Computed values

HN(CH3)2···Si(OCH3)(OSiH3)3 reactant complex on the gas-phase pathway to Si(OH)(OSiH3)3 + N(CH3)3, singlet; second reactant: a molecular model of a methoxy group; surface modeled: silica; ωB97X-D3(BJ); C-N bond distance (bond that forms during the reaction) 4.04 angstrom; Mayer bond order of the C–N bond formed in the reaction 0.00
activated complex in the gas-phase reaction between HN(CH3)2 and Si(OCH3)(OSiH3)3 yielding Si(OH)(OSiH3)3 and N(CH3)3, singlet path; second reactant: a molecular model of a methoxy group; surface modeled: silica; ωB97X-D3(BJ); r_C–N (forming bond) 2.09 angstrom; Mayer bond order of the forming C-N bond 0.41
tetragonal CuAl2 (copper dialuminide) in #140, C-N pair (interstitial C and interstitial N), θ phase, 96-atom host supercell; r2SCAN; C–N interatomic distance (most energetically favourable geometry identified) 3.47 angstrom